First-principles data

With r²SCAN, we obtain for Pa(SO₄)₃ (space group P6₃/m) a nearest neighbours (S–O) of 1.43 Å and a nearest neighbours (Pa–O) of 2.25 Å.
Calculations on PbGa2NpBr8 (space group P2/m) with r²SCAN+rVV10 yield a nearest neighbours (Np–Br) of 2.71 Å, a nearest neighbours (Ga–Br) of 2.85 Å and a nearest neighbours (Pb–Br) of 2.99 Å.